First-principles data

* Bi adatom at a close-packed W(110) step: r²SCAN+rVV10 (remark: the slab's magnetism may be an artefact) energy at the lower step edge relative to the terrace -0.363 eV
* lone Sb adatom at a square-microfaceted A step on Ni(111): RPBE energy at the lower step edge relative to the terrace -0.778 eV
* Pd adatom at a close-packed Rh(100) step: GGA-PBEsol energy at the lower step edge relative to the terrace -0.383 eV
* lone In adatom at a square-microfaceted A step on Hf(0001): RPBE (remark: the program warned about an electronic state; the slab's magnetism may be an artefact) energy at the lower step edge relative to the terrace -0.431 eV
* lone Sn adatom at a square-microfaceted A step on Ru(0001): GGA-PBEsol energy at the lower step edge relative to the terrace -1.091 eV
* lone Mo adatom at a square-microfaceted A step on Al(111): r²SCAN+rVV10 (remark: the adatom is metastable, as it's lower once it enters or rearranges the surface) energy at the lower step edge relative to the terrace -1.521 eV